At the r2SCAN+rVV10 level, monoclinic Y<sub>4</sub>PS (space group No. 12) shows a largest spin moment within a sphere of 0.11 μB. At the r2SCAN level, Nb5Co (space group Cmmm) shows a permittivity at 633 nm (ε1) of -8.2 and a permittivity at 633 nm (ε2) of 30. According to r2SCAN, monoclinic Ca<sub>8</sub>Ir<sub>2</sub>Ga (space group No. 12) has a field gradient Vzz (Ga) of -0.99 ×10²¹ V/m², a field gradient's asymmetry (Ga) of 0.11, a quadrupole coupling size (Ga) of 4.09 MHz and a highest NQR line (Ga) of 2.05 MHz. At the r2SCAN level, hexagonal Zr<sub>3</sub>RhPtAuZn<sub>3</sub> (space group No. 174) shows a reflectance (450 nm) of 54 %, a reflectance (550 nm) of 58 %, a reflectance (633 nm) of 57 % and a reflectance (650 nm) of 56 %. At the r2SCAN level, monoclinic ScPd<sub>4</sub>Sn (space group No. 12) shows a resistivity times mean free path along worst axis of 14.2 ×10⁻¹⁶ Ω m². According to r2SCAN, hexagonal TbNiZn (space group No. 189) (remark: metallic, and in good metals electrons carry most of the heat) has a bulk over shear modulus of 2.91, a longitudinal sound speed of 3.94 km/s, a transverse sound speed of 1.91 km/s, a mean sound speed of 2.15 km/s, a Debye temperature of 246 K and a minimum lattice thermal conductivity of 0.64 W/(m K). At the r2SCAN level, monoclinic Li<sub>2</sub>CuUSe<sub>4</sub> (space group No. 10) shows a nearest neighbours (Cu–Se) of 2.51 Å, a nearest neighbours (Li–Se) of 2.62 Å and a nearest neighbours (U–Se) of 2.69 Å. According to r2SCAN+rVV10, BaFeB (space group P4/nmm) has a plasma frequency of 1.94 eV, a rms Fermi velocity of 2.29 ×10⁵ m/s, a resistivity times mean free path of 32.1 ×10⁻¹⁶ Ω m², a lowest plasma frequency of 0.62 eV, a highest plasma frequency of 2.34 eV and a resistivity times mean free path along best axis of 22.4 ×10⁻¹⁶ Ω m². According to r2SCAN, tetragonal PaCuPO (space group No. 129) has a field gradient Vzz (Cu) of -0.59 ×10²¹ V/m², a field gradient's asymmetry (Cu) of 0.00, a quadrupole coupling size (Cu) of 3.14 MHz, a highest NQR line (Cu) of 1.57 MHz, a field gradient Vzz (P) of 1.42 ×10²¹ V/m² and a field gradient's asymmetry (P) of 0.00. According to r2SCAN, V2GaC (space group P63/mmc) has an interband ε2 (3 eV) of 18 and an interband ε2 (5 eV) of 14. According to r2SCAN, Fe2As3P (space group Pm) has an elastic constant (C44) of 92.0 GPa, an elastic constant (C55) of 173 GPa, an elastic constant (C66) of 163 GPa, an elastic constant (C15) of -0.6 GPa, an elastic constant (C25) of -1.6 GPa and an elastic constant (C35) of -5.8 GPa. According to r2SCAN, BaMn2PN (space group Cmcm) has a volume of 18.7 Å³ per atom.